SnGe4STe4 (R3m, no. 160), (11-20) surface, film thickness 8.4 Å | GGA-PBE | γ_surf 0.2 J/m^2
AlSc2N3 (I4/mmm, no. 139), (001) surface, film thickness 13.1 Å | PW91 (remark: doubtful: it includes the strain energy of another functional's geometry) | γ_surf 0.9 J/m^2
alpha-tin(II) sulfide, (010) surface, film thickness 6.0 Å | GGA-PBEsol (remark: doubtful) | γ_surf 0.5 J/m^2
LiAg2 (P-3m1), (0001) surface, 6.9 Å film | optB88-vdW | γ_surf 0.8 J/m^2
GeSi2N4 (P21/m, no. 11), (010) surface, film thickness 5.9 Å | DFT-LDA | γ_surf 2.8 J/m^2
Pb2ZrTiO6 (Amm2), (010) surface, 12.0 Å film | GGA-PBEsol | γ_surf 0.8 J/m^2
stannic oxide (I4/m, no. 87), (100) surface, film thickness 5.4 Å | PBE+D3 (remark: doubtful: it includes the strain energy of another functional's geometry) | γ_surf 0.9 J/m^2
TiMoN2 (P-6m2), (11-20) surface, 4.3 Å film | GGA-PBEsol | γ_surf 3.0 J/m^2
tetragonal rutile vanadium dioxide, (001) surface, film thickness 7.0 Å | SevenNet-0 (machine-learned potential) | γ_surf 1.2 J/m^2
Al3Cu2 (C2/m, no. 12), (010) surface, film thickness 4.4 Å | GGA-PBEsol | γ_surf 1.4 J/m^2
PtIrSi2 (Pmn21, no. 31), (100) surface, film thickness 5.3 Å | WC (remark: doubtful: it includes the strain energy of another functional's geometry) | γ_surf 2.1 J/m^2
cubic strontium fluoride (Fm-3m, no. 225), (111) surface, film thickness 10.1 Å | PW91 (remark: doubtful: it includes the strain energy of another functional's geometry) | γ_surf 0.3 J/m^2; vs lab value: surface energy = 0.42 J/m² (single crystal, (111) face, cleavage)